DFT results

We ran HSE06//r2SCAN+rVV10 on diamond(111), with one H on each top C atom, after adsorbing 2.3 HF per nm² (0.88 nm² cell) (remark: a rebuilt layer, which a real surface needn't reach; r2SCAN+rVV10 missed its lab check on level shifts) and found that its ΔE_vac vs. the unmodified surface (referenced to the potential deep in the slab) is 0.93 eV.

We ran rev-vdW-DF2//r2SCAN+rVV10 on the pristine monoclinic WO₃(001) slab after swapping 3.7 O atoms per nm² for 2 Br atoms each (1.08 nm² cell) and found that its ΔE_vac vs. the unmodified surface (referenced to the potential deep in the slab) is -0.10 eV.

When Ge(111):H with one H on every top-layer Ge atom, after uptake of 1.6 HCl per nm² (1.25 nm² cell) is calculated with RPBE//r2SCAN+rVV10 (remark: a rebuilt layer, which a real surface needn't reach; r2SCAN+rVV10 missed its lab check on level shifts), the ΔE_vac vs. the unmodified surface (referenced to the potential deep in the slab) is 0.71 eV.

When a restructured amorphous Ta₂O₅ surface bearing OH groups following uptake of 1.6 HCl per nm² (1.27 nm² cell) is calculated with RPBE//r2SCAN+rVV10 (remark: one patch of a glass that a learned potential made; the starting surface has a lower form), the ΔE_vac vs. the unmodified surface (referenced to the potential deep in the slab) is 0.78 eV.

When 7.5 HBr nm⁻² on initially bare hexagonal La₂O₃(0001) (1.20 nm² cell) is calculated with r2SCAN+rVV10 (remark: a rebuilt layer, which a real surface needn't reach), the ΔE_vac vs. the unmodified surface (referenced to the potential deep in the slab) is 1.15 eV.

When S/Si(100), coverage 10.2 S nm⁻², adsorbed on the clean p(2×2) buckled-dimer reconstruction (1.18 nm² cell) is calculated with HSE06//r2SCAN+rVV10 (remark: a rebuilt layer, which a real surface needn't reach; r2SCAN+rVV10 missed its lab check on level shifts), the ΔE_vac vs. the unmodified surface (referenced to the potential deep in the slab) is 0.81 eV.

We ran HSE06//r2SCAN+rVV10 on initially unpassivated InP(110) with fluorine adsorbed to an areal density of 16.3 atoms/nm² (1.47 nm² cell) (remark: a rebuilt layer, which a real surface needn't reach; r2SCAN+rVV10 missed its lab check on level shifts) and found that its ΔE_vac vs. the unmodified surface (referenced to the potential deep in the slab) is 0.84 eV.

We ran rev-vdW-DF2//r2SCAN+rVV10 on 4H-SiC(0001):H (1 ML H on the top Si layer) after substitution of 3.1 H nm⁻² by I (0.98 nm² cell) (remark: on the hexagonally stacked one of this polytype's two terraces; r2SCAN+rVV10 missed its lab check on level shifts) and found that its ΔE_vac vs. the unmodified surface (referenced to the potential deep in the slab) is 0.22 eV.

We ran RPBE//r2SCAN+rVV10 on a rearranged form of bare monoclinic ZrO2(001), after adsorbing 0.9 HF per nm² (1.07 nm² cell) and found that its ΔE_vac vs. the unmodified surface (referenced to the potential deep in the slab) is -0.38 eV.

We ran r2SCAN+rVV10 on the initially bare rutile SnO₂(110) surface at HBr coverage of 7.0 nm⁻² (1.29 nm² cell) (remark: a rebuilt layer, which a real surface needn't reach; sensitive to the slab's thickness) and found that its ΔE_vac vs. the unmodified surface (referenced to the potential deep in the slab) is 1.19 eV.

When AlN(101̄0) whose top Al and N atoms carry one OH and one H respectively, after Br has displaced 1.1 OH per nm² (0.93 nm² cell) is calculated with rev-vdW-DF2//r2SCAN+rVV10 (remark: the starting surface has a lower form), the ΔE_vac vs. the unmodified surface (referenced to the potential deep in the slab) is 0.34 eV.

We ran rev-vdW-DF2//r2SCAN+rVV10 on the surface obtained by adsorbing 3.1 HBr per nm² on the bare (111) face of bixbyite-structured Y₂O₃ (1.94 nm² cell) (remark: a rebuilt layer, which a real surface needn't reach) and found that its ΔE_vac vs. the unmodified surface (referenced to the potential deep in the slab) is 0.36 eV.

We ran r2SCAN+rVV10 on a rearranged form of bare β-Si3N4(0001), after adsorbing 9.3 HF per nm² (1.50 nm² cell) (remark: a rebuilt layer, which a real surface needn't reach) and found that its ΔE_vac vs. the unmodified surface (referenced to the potential deep in the slab) is -0.93 eV.

When hydroxylated, reconstructed tetragonal SrTiO₃(001) with a SrO termination, twofold Sr-bridging OH and lattice OH, following replacement of 5.0 OH per nm² by Cl (1.21 nm² cell) is calculated with r2SCAN+rVV10 (remark: a rebuilt layer, which a real surface needn't reach), the ΔE_vac vs. the unmodified surface (referenced to the potential deep in the slab) is 1.75 eV.

When α-quartz SiO2(10-10) with 7.6 vicinal silanols per nm², after adsorbing 1.5 HCl per nm² (1.31 nm² cell) is calculated with RPBE//r2SCAN+rVV10, the ΔE_vac vs. the unmodified surface (referenced to the potential deep in the slab) is 0.07 eV.

We ran rev-vdW-DF2//r2SCAN+rVV10 on rearranged fluorinated wurtzite-type ZnO(101̄0) with surface F, after 2-for-1 replacement of oxygen by fluorine (1.5 O replaced per nm²) (1.34 nm² cell) (remark: a rebuilt layer, which a real surface needn't reach) and found that its ΔE_vac vs. the unmodified surface (referenced to the potential deep in the slab) is 0.19 eV.

We ran HSE06//r2SCAN+rVV10 on GaN(101̄0) whose top Ga and N atoms carry one OH and one H respectively, after F has displaced 4.1 OH per nm² (0.99 nm² cell) and found that its ΔE_vac vs. the unmodified surface (referenced to the potential deep in the slab) is 1.04 eV.

When initially clean amorphous Al₂O₃ with 5.4 O atoms per nm² each replaced by 2 Br (1.11 nm² cell) is calculated with HSE06//r2SCAN+rVV10 (remark: a rebuilt layer, which a real surface needn't reach; one patch of a glass that a learned potential made; the slab may be too thin), the ΔE_vac vs. the unmodified surface (referenced to the potential deep in the slab) is 1.41 eV.

When the initially bare rutile GeO₂(110) surface at HF coverage of 2.8 nm⁻² (1.07 nm² cell) is calculated with HSE06//r2SCAN+rVV10 (remark: sensitive to the slab's thickness), the ΔE_vac vs. the unmodified surface (referenced to the potential deep in the slab) is -0.21 eV.

When initially bare α-MoO3(010), after replacing 1.5 O per nm² by S (1.29 nm² cell) is calculated with HSE06//r2SCAN+rVV10 (remark: the slab may be too thin), the ΔE_vac vs. the unmodified surface (referenced to the potential deep in the slab) is -0.40 eV.

We ran r2SCAN+rVV10 on hydroxylated MgO(111) with 13.1 bridging OH/nm², plus 2.2 adsorbed HCl/nm² (0.92 nm² cell) and found that its ΔE_vac vs. the unmodified surface (referenced to the potential deep in the slab) is 2.63 eV.